When tetragonal Pt3Al (space group P4/mbm) (geometry optimized at the r²SCAN level) is calculated with r2SCAN + Boltzmann transport with a constant mean free path (remark: this method missed its lab check; the mean Hall coefficient's sign depends on the scattering that is assumed; the bands' parts of the mean Hall coefficient nearly cancel, so unequal scattering could change even its sign), the ordinary low-field Hall coefficient R_H for B ∥ a at 295 K (negative for electrons) is -1.55 ×10⁻¹⁰ m³/C, the ordinary Hall coefficient R_0 in the low-field limit (T = 295 K, H ∥ c, negative for electrons) is 0.559 ×10⁻¹⁰ m³/C and the ordinary Hall effect (OHE) coefficient averaged over orientations at 295 K (weak field, negative for electrons) is -0.848 ×10⁻¹⁰ m³/C.
When a suspended (100)-oriented film, 0.64 nm in thickness, of Mo2 N1 (space group I4_1/amd) (3 ML, T = 300 K, I ∥ [010]) is calculated with PBEsol on rescaled r2SCAN geometries (remark: not checked against measurements), the width-normalized ballistic conductance is 6.10 G₀/nm, the conductance per unit cross-section in the ballistic limit is 0.746 ×10¹⁵ S/m², the ratio of ballistic conductance per cross-sectional area to that of the bulk is 0.782 and the relative conductivity σ/σ_bulk (constant-τ approximation, same τ for both) is 0.770.
We ran HSE06 (partly with r2SCAN force constants) + T-matrix and Boltzmann transport on C-site Co in 4H-SiC (4H, C(k) site, q = -1, off-center Co (vacancy-interstitial-like), no phonon-carrier scattering, n_def = 1×10²⁰ cm⁻³, orientational average) (remark: the same calculation in r2SCAN missed its lab check on dopants that give free carriers; the defect's scattering is probably a little low; from a small supercell, whose images affect the defect strongly) and found that its phonon heat conductivity at a temperature of 200 K is 247 W m⁻¹ K⁻¹, its phonon heat conductivity at a temperature of 400 K is 116 W m⁻¹ K⁻¹ and its phonon heat conductivity at a temperature of 600 K is 81.9 W m⁻¹ K⁻¹.
We ran r2SCAN+rVV10 on a shorted capacitor of wurtzite GaN (0001) between W(110) electrodes (8 cation planes thick, bcc W strained to fit the film, single domain, planes counted from the interface that the polarization points away from) (remark: not checked against measurements; an interface reacted) and found that its DOS at the Fermi level in cation layer 7 is 0.018 per eV per cation and its DOS at the Fermi level in cation layer 8 is 0.066 per eV per cation.
When a suspended (110)-oriented film, 1.89 nm in thickness, of Al1 Rh1 (space group Pm-3m) (9 ML, T = 300 K, I ∥ [001]) is calculated with PBEsol + non-self-consistent spin-orbit coupling on rescaled r2SCAN geometries (remark: not checked against measurements), the width-normalized ballistic conductance is 13.1 G₀/nm, the conductance per unit cross-section in the ballistic limit is 0.536 ×10¹⁵ S/m², the ratio of ballistic conductance per cross-sectional area to that of the bulk is 1.12 and the relative conductivity σ/σ_bulk (constant-τ approximation, same τ for both) is 0.903.
When the reaction O-H* + AlMe2(OiPr) → O-AlMe(OiPr)* + CH4 (AlMe2(OiPr) = isopropoxodimethylaluminium) at a full inhibitor layer of acetylacetone (enol) (bound by Hacac + OH* → C5H7O2* + H2O; 3.6 per nm²), less one molecule per cell, on amorphous Al2O3 surface with an OH density of 7.2 nm⁻² (in-plane cell area 1.11 nm², pressure of the gas 10 Pa) is calculated with transition-state theory on ωB97M-V//r2SCAN+rVV10 (remark: not checked against measurements; one patch of a glass that a learned potential made; the slab has a lower form; with estimated vibrations), the log10 of the site-normalized net reaction rate in s⁻¹ at 150 °C, with competing channels neglected is 0.5, the log10 of the site-normalized net reaction rate in s⁻¹ at 250 °C, with competing channels neglected is 0.6 and the log10 of the site-normalized net reaction rate in s⁻¹ at 350 °C, with competing channels neglected is 0.1.
When a Zn antisite on the Ga site neighboring a vacancy on the O sublattice in Ga1 In1 O4 Zn1 (space group P2/m) (no cation disorder, O site with first shell of 2 Ga + 2 Zn at mean distance 1.99 Å, net spin moment 1 μB in charge state 0 and 0 μB in charge state -1) is calculated with HISS (remark: one charge is never the lowest (negative U); such barriers missed their lab check, and real ones can be far lower), the E_b,n (classical, CC diagram, q = 0 before capture) is 0.12 eV, the Marcus barrier height for electron trapping at the defect with charge 0 is 0.12 eV, the hole capture barrier E_b (classical, CCD, initial charge state q = -1) is 1.08 eV and the nonradiative hole capture barrier in the Marcus approximation, charge state -1 before capture is 1.13 eV.
When gaseous PbOCl (name: chlorooxolead) is calculated with ωB97M-V without VV10//ωB97X-D3(BJ), the permanent electric dipole moment is 4.51 D.
We ran HSE06+rVV10 on r2SCAN+rVV10 geometries on an Ni adatom on suspended graphene with a double vacancy in which 4 of the edge carbons are substituted by O (remark: the same calculation in r2SCAN+rVV10 missed its lab check) and found that its maximum binding energy over all sites, relative to the free atom (positive = bound) is 1.23 eV and its ΔE_min (ref. adatom on pristine sheet) is -0.66 eV.
When an isolated pair of neutral Cr and Hf atoms (lowest electronic state found, relative to the separate atoms) is calculated with scalar-relativistic Hartree-Fock (remark: not checked against measurements; lacks spin-orbit coupling, which matters here), the interaction energy at a separation of 1 Å is 129.4 eV, the interaction energy at a separation of 1.1 Å is 80.88 eV, the interaction energy at a separation of 1.2 Å is 52.02 eV, the interaction energy at a separation of 1.3 Å is 33.86 eV, the interaction energy at a separation of 1.4 Å is 22.60 eV and the interaction energy at a separation of 1.5 Å is 15.31 eV.
We ran r2SCAN+rVV10 on a surface O atom (bonded to Si, and to Hf of the adsorbate; 0.4 Å below the adsorbate-free surface's top heavy atom) beside the adsorbed product of the step O-H* + Hf(NEtMe)4 → O-Hf(NEtMe)3* + HNEtMe on α-cristobalite SiO2(101) surface with 4.9 single silanol groups per nm² (θ = 0.61 nm⁻²) (remark: the product may have lower forms) and found that its O–Si bond length is 1.59 angstrom and its O–Hf bond length to the adsorbate is 1.99 angstrom.
When Ga-site Co in Ga1 N1 (total spin moment of 4 μB in the 0 charge state and 3 μB in the -1 charge state) is calculated with HISS (remark: such values missed their lab check), the emission bandwidth at 0 K for electron capture by a center of charge 0 is 0.48 eV and the emission FWHM at 0 K for hole capture in charge state -1 is 0.48 eV.